Calculated properties

DFT-LDA gives Hf0.5Zr0.5O2 in the polar orthorhombic Pca2_1 structure with Se substituted on 6.25% of the anion sites (zero stress, single Hf16Zr16O60Se4 SQS, homogeneous polarization switching via Pbcm, O ions crossing the cation planes) (remark: the same calculation in r2SCAN+rVV10 missed its lab check; real films switch at far lower fields) an intrinsic Ec from the steepest slope of the path (forward) of 7.7 MV/cm and an Ec,int from the path's maximum slope, backward direction of 7.4 MV/cm.
G0W0@ωB97X-D3(BJ)//ωB97X-D3(BJ) predicts that gaseous SiCpF2 (name: (cyclopentadienyl)difluorosilicon) (remark: not checked against measurements) has a vertical ionization energy from occupied level 13 (counted from the HOMO, degenerate levels as one) of 16.5 eV, a vertical ionization energy from occupied level 14 (counted from the HOMO, degenerate levels as one) of 17.3 eV, a vertical ionization energy from occupied level 15 (counted from the HOMO, degenerate levels as one) of 17.7 eV, a vertical ionization energy from occupied level 16 (counted from the HOMO, degenerate levels as one) of 17.7 eV, a vertical ionization energy from occupied level 17 (counted from the HOMO, degenerate levels as one) of 18.3 eV and a vertical ionization energy from occupied level 18 (counted from the HOMO, degenerate levels as one) of 18.5 eV.
transition-state theory on rev-vdW-DF2//r²SCAN+rVV10 gives the reaction O-H* + O-B(OEt)2* → (O)2B(OEt)* + EtOH (later ligand exchange; following O-H* + B(OEt)3 → O-B(OEt)2* + EtOH; the grafted B is bonded to one O of the surface) on amorphous SiO2 surface with 4.1 OH groups per square nanometer (simulation cell of area 1.45 nm²) (remark: r2SCAN+rVV10 missed its lab check on barriers; one patch of a glass that a learned potential made; the products lie above the transition state) a log₁₀[k(100 °C)/s⁻¹] for the barrier-crossing step of 1.1, a log₁₀[k(200 °C)/s⁻¹] for the barrier-crossing step of 3.2, a log₁₀[k(300 °C)/s⁻¹] for the barrier-crossing step of 4.6 and a log₁₀[k(400 °C)/s⁻¹] for the barrier-crossing step of 5.5.
TASK predicts that H interstitial close to the Ge(001)/Al2O3 interface (depth 6.8 Å into Ge measured from interface 2, the lower Ge(001) face facing Al2O3, 2 Ge bonding partners at charge +1, 1 Ge at charge -1) (remark: one site in one model; not converged with the cell's size; the same calculation in HSE06 missed its lab check) has an effective U for charge state 0 of -0.07 eV.
r²SCAN on HSE06 geometries gives Al on Hf's site next to W on Hf's site in HfZrO4 (Pc) (polar orthorhombic phase, Hf and Zr in alternate (001) planes, charge -1, spin 1, about C1 symmetry, nucleus: O with 1 W at 1.98 Å and 2 Zr at 2.03 to 2.12 Å, 1.98 Å from the atom with the most spin) (remark: in a test radical the isotropic part was over 25% off the all-electron value) an isotropic ¹⁷O HFCC of -2.00 MHz and an axial component of the ¹⁷O hyperfine tensor, (A∥ − A_iso)/2 of -2.57 MHz.
HSE06 on r²SCAN+rVV10 geometries gives a substrate-free ZrO2 film with a thickness of 6 cation layers, cut parallel to the (001) plane of the polar Pca21 crystal (polar axis: c, cell area: 27 Å², adsorbed H2O: 2 per face, H⁺ moved from positive to negative face: 1) (remark: not checked against measurements; rough, as the bare film leaves this phase) a total adsorption energy E_ads of H2O per cell, referenced to the clean film (negative = exothermic) of -4.604 eV.
DLPNO-CCSD(T)/CBS//B3LYP-D4 plus ωB97M-V/SMD solvation predicts that the reaction of NH3 with SiF3–OSiH3 (model compound for SiO2) that cleaves the Si–O linkage in aqueous solution (3 additional explicit waters, etchant concentration 1 mol/L, associative mechanism, alternative to the lowest-energy path located) (remark: this method missed its lab check; rough, as a constrained structure stands in for a saddle) has an effective activation Gibbs energy at 25 °C (maximum rise above the lowest preceding minimum, reactants included) of 43.0 kJ mol⁻¹.
r²SCAN+rVV10//rev-vdW-DF2 gives the step HI* + F* → HF* + I* on Ru(0001) with a preadsorbed F coverage of 11.8 nm⁻² (A = 1.02 nm²) (remark: not checked against measurements; an adsorbed state may be short-lived) a reaction energy with each species adsorbed separately of -2.04 eV.
r²SCAN on HSE06 geometries gives Se on Si's site next to Zn on Si's site in diamond cubic Si (Fd-3m) (charge +1, spin 1/2, about Cs symmetry, nucleus: Zn with 3 Si at 2.33 to 2.40 Å and 1 Se at 2.62 Å, part of the defect, 2.4 Å from the atom with the most spin) (remark: probably depends on the cell's size) an integrated spin magnetization in the atom's Voronoi volume of 0.091 electrons.
rev-vdW-DF2 gives Si-terminated C54-TiSi2(111) with one Ti atom 1.8 Å below the surface replaced by Sc (axes chosen so that a < b < c) (remark: the clean surface is partly reconstructed) a height of the scandium atom over the uppermost atoms of the pristine surface of -1.59 Å, a distance of Sc from the ideal lattice position of 0.17 Å, a closest scandium–silicon contact distance of 2.67 Å, a closest scandium–titanium contact distance of 3.09 Å, a Bader net atomic charge Q(Sc) of 1.32 e and a largest atomic displacement in the host lattice of 0.15 Å.
LAK on r²SCAN geometries gives a Ga atom (bonded to 5 O at 1.89 to 2.01 Å) in a-GaZnO (Ga:Zn = 5:1) (quenched structure 4, no defects) (remark: such values missed their lab check; a learned potential made the glass) a C_Q (e²qQ/h) of ⁷¹Ga of -16.9 MHz.
r²SCAN+rVV10 predicts that the reaction HfH* + 3 F* → Hf vacancy + HfHF3(g) at a top Hf atom (originally bonded to 6 F) on HfOF2 in the amorphous phase (cell area 1.39 nm²) (remark: not checked against measurements; one site of one small amorphous model) has an E_des(etch product) of 2.84 eV.